Simulation summary

Q: What does r2SCAN on HSE06 geometries give for a Ta–vacancy defect pair (Ta_Hf–V_O) in ordered Hf0.5Zr0.5O2 (Pc) (polar orthorhombic phase, Hf and Zr in alternate (001) planes, charge 0, spin 1/2, on the O site with 2 Hf and 2 Zr at a mean 2.19 Å, about C1 symmetry, nucleus: O with 2 Zr at 2.02 to 2.18 Å and 1 Hf at 2.08 Å, 3.5 Å from the atom with the most spin)?
A: The quadrupole coupling eQVzz/h of ¹⁷O is 1.58 MHz and the net spin on the atom (in its Voronoi cell) is 0.036 electrons.

Q: What does r2SCAN on HSE06 geometries give for a Zn–vacancy defect pair (Zn_Al–V_O) in alpha-Al2O3 (charge 0, spin 1/2, about C1 symmetry, nucleus: O with 4 Al at 1.88 to 1.96 Å, 3.04 Å from the atom with the most spin)?
A: The quadrupole coupling eQVzz/h of ¹⁷O is 2.65 MHz and the net spin on the atom (in its Voronoi cell) is 0.037 electrons.

Task: estimate the r2SCAN on HSE06 geometries result for Ca on Hf's site next to N on O's site in monoclinic HfO2 (P21/c) (charge +2, spin 1/2, on the O site with 3 Hf at a mean 2.08 Å, about C1 symmetry, nucleus: O with 1 N at 1.35 Å, 2 Hf at 2.17 to 2.55 Å and 1 Ca at 2.26 Å, 1.35 Å from the atom with the most spin).
Answer: quadrupole coupling eQVzz/h of ¹⁷O -12.1 MHz and net spin on the atom (in its Voronoi cell) 0.156 electrons

Q: What does r2SCAN on HSE06 geometries give for a Ti–vacancy defect pair (Ti_Hf–V_O) in hafnon (HfSiO4) (charge -1, spin 1/2, about Cs symmetry, nucleus: O with 1 Si at 1.64 Å, 1 Hf at 2.09 Å and 1 Ti at 2.21 Å, 2.21 Å from the atom with the most spin) (remark: the sign means little, as η is near 1)?
A: The quadrupole coupling eQVzz/h of ¹⁷O is -3.15 MHz.

Q: What does r2SCAN on HSE06 geometries give for Ga on Mg's site next to a vacancy of O in MgO (Fm-3m) (charge 0, spin 1/2, about C4v symmetry, nucleus: O with 5 Mg at 2.03 to 2.11 Å and 1 Ga at 2.23 Å, 2.23 Å from the atom with the most spin, mean of 4 alike)?
A: The quadrupole coupling eQVzz/h of ¹⁷O is -0.45 MHz and the net spin on the atom (in its Voronoi cell) is 0.038 electrons.

Task: estimate the r2SCAN on HSE06 geometries result for Mn on Zr's site in monoclinic ZrO2 (P21/c) (charge +1, spin 2, about C1 symmetry, nucleus: O with 1 Mn at 1.87 Å and 2 Zr at 2.10 Å, 1.87 Å from the atom with the most spin).
Answer: quadrupole coupling eQVzz/h of ¹⁷O -3.99 MHz and net spin on the atom (in its Voronoi cell) 0.031 electrons

Q: What does r2SCAN on HSE06 geometries give for a Ca–N defect pair (Ca_Y–N_O) in cubic Y2O3 (Ia-3) (charge +2, spin 1, on the Y site with 6 O at a mean 2.28 Å, about C1 symmetry, nucleus: O with 1 N at 1.26 Å, 1 Ca at 2.39 Å and 2 Y at 2.62 to 2.63 Å, 1.26 Å from the atom with the most spin)?
A: The quadrupole coupling eQVzz/h of ¹⁷O is -7.93 MHz and the net spin on the atom (in its Voronoi cell) is 0.537 electrons.

Task: estimate the DD-PBE0 on HSE06 geometries result for a Bi dopant on a Si site in low quartz (SiO2) (charge 0, spin 1/2, about C1 symmetry, nucleus: O with 1 Si at 1.62 Å and 1 Bi at 2.11 Å, with the most spin) (remark: the sign means little, as η is near 1).
Answer: quadrupole coupling eQVzz/h of ¹⁷O -6.05 MHz

Task: estimate the r2SCAN on HSE06 geometries result for a S–S defect pair (S_O–S_O) in monoclinic Ga2O3 (charge +1, spin 1/2, on the O site with 3 Ga at a mean 1.91 Å and the O site with 3 Ga at a mean 1.91 Å, about Ci symmetry, nucleus: O with 3 Ga at 1.84 to 1.93 Å, 3.15 Å from the atom with the most spin, mean of 2 alike) (remark: this charge is never the stable one).
Answer: quadrupole coupling eQVzz/h of ¹⁷O 6.69 MHz and net spin on the atom (in its Voronoi cell) 0.032 electrons

Q: What does r2SCAN on HSE06 geometries give for Cu on Zn's site next to a vacancy of O in wurtzite ZnO (P63mc) (charge 0, spin 1/2, about Cs symmetry, nucleus: O with 4 Zn at 1.97 to 2.01 Å, 3.12 Å from the atom with the most spin) (remark: this charge is never the stable one; the sign means little, as η is near 1)?
A: The quadrupole coupling eQVzz/h of ¹⁷O is -0.92 MHz.